Computed values

ferroelectric NbLiO<sub>3</sub> (R3c), +0.5% biaxial strain in the (11-20) plane by DD-r2SCANH => calculated band gap 5.8 eV; vs measured: unstrained NbLiO3 (ferroelectric, R3c): optical gap = 3.78 eV (direct, optical absorption)
ScYRb<sub>2</sub>Se<sub>4</sub> (P2/m), -1.2% uniaxial strain along [001] by GW (G0W0@PBEsol) => calculated band gap 3.0 eV
Tl<sub>2</sub>ZnSe<sub>4</sub> (I-4), on the lattice of ZnIn2Se4 by HSE06 hybrid DFT => calculated band gap 1.0 eV
rhombohedral Al<sub>4</sub>C<sub>3</sub>, -1.5% uniaxial strain along [1-100] by HSE06 hybrid DFT => calculated band gap 2.0 eV; vs measured: unstrained Al4C3 (R-3m): band gap = 3.0 eV (approximate value)
VAg<sub>2</sub>PO<sub>6</sub> (C2/m), -1% biaxial strain in the (010) plane by GLLB-SC => calculated band gap 3.1 eV
GaZn<sub>2</sub>SrGe (Imm2) by HSE06 hybrid DFT => calculated band gap 0.0 eV
SnMgP<sub>2</sub> (I-42d), +3.6% uniaxial strain along [110], other dimensions held by HLE16 => calculated band gap 1.5 eV
PtCd<sub>2</sub>BaSi (I4mm) by r2SCAN+rVV10 => calculated band gap 0.0 eV
LaNaSSe (R3m) by HSE06 hybrid DFT => calculated band gap 3.2 eV
YBS<sub>3</sub> (C2/m), +2.25% biaxial strain in the (001) plane by HSE06 hybrid DFT => calculated band gap 2.2 eV
InCaSr2N3 (#123) by rVV10 => calculated band gap 0.0 eV
ReNbSSe<sub>3</sub> (P3m1) by SOGGA => calculated band gap 0.0 eV
MgAg2GeSe4 (I-4), +1.6% uniaxial strain along [100], other dimensions held by B1WC => calculated band gap 1.5 eV
SnSi<sub>3</sub> (P-4m2), +1.5% uniaxial strain along [100] by HSE06 hybrid DFT => calculated band gap 0.8 eV
In3GaN2As2 (Cm), -1% biaxial strain in the (010) plane by HSE06 hybrid DFT => calculated band gap 0.0 eV
Cu2AgAsTe4 (#121) by HISS (remark: doubtful) => calculated band gap 0.6 eV
stannite-type ZnCu<sub>2</sub>SiTe<sub>4</sub> by HSE06 hybrid DFT => calculated band gap 1.1 eV; vs measured: band gap = 1.47 eV (stannite, 300 K, direct)
Cu<sub>3</sub>Au<sub>3</sub>Ti<sub>2</sub>ZrHf<sub>3</sub> (Cmm2), +1.2% uniaxial strain along [001] by HSE06 hybrid DFT => calculated band gap 0.0 eV
Cd<sub>3</sub>HgO<sub>4</sub> (Pmmm) by HSE06 hybrid DFT => calculated band gap 0.0 eV
CoGe<sub>2</sub> (Cmce), +1.5% biaxial strain in the (001) plane by OFR2 => calculated band gap 0.0 eV; vs measured: unstrained CoGe2 (phase not stated): band gap = 0 eV (metallic, no gap)
ordered In0.5Ga0.25Al0.25P (Cm), -1.2% equibiaxial strain in (100) by GW (G0W0@HSE06) => calculated band gap 2.0 eV; vs measured: unstrained In0.5Ga0.25Al0.25P (alloy, F-43m): band gap = 2.25 eV (disordered alloy, at direct-indirect crossover composition)
InCuAuPd (Pmmm) by HSEsol+SOC => calculated band gap 0.0 eV
IrLaAsO (P4/nmm) by HSE06 hybrid DFT => calculated band gap 0.0 eV
InLiK<sub>2</sub>Br<sub>2</sub>Cl<sub>4</sub> (P1) by r2SCAN0 => calculated band gap 5.6 eV
Co<sub>2</sub>C (Pnnm), +2.4% uniaxial strain along [100], other dimensions held by r2SCAN meta-GGA => calculated band gap 0.0 eV
Ag<sub>2</sub>CO<sub>3</sub> (P2<sub>1</sub>/m), -0.75% biaxial strain in the (010) plane by HSE06 hybrid DFT => calculated band gap 2.0 eV; vs measured: unstrained Ag2CO3 (monoclinic, P21/m): band gap = 2.5 eV
Al<sub>3</sub>Ag (Pmmm), on the lattice of NiAl3 by HSEsol => calculated band gap 0.0 eV
Cu<sub>2</sub>CdBaP<sub>2</sub> (P-3m1) by HSE06 hybrid DFT (remark: doubtful) => calculated band gap 0.2 eV
Ir<sub>4</sub>Nb<sub>3</sub>TaLa<sub>2</sub> (C222) by SCAN => calculated band gap 0.0 eV
Zn<sub>4</sub>BeSe<sub>2</sub>Te<sub>3</sub> (Cm) by GW (G0W0@HSE06) => calculated band gap 2.7 eV
Cu<sub>2</sub>NiMo (P4mm) by r2SCAN+rVV10 => calculated band gap 0.0 eV
Al<sub>2</sub>NiSc (P4/mmm) by vdW-DF-C09 => calculated band gap 0.0 eV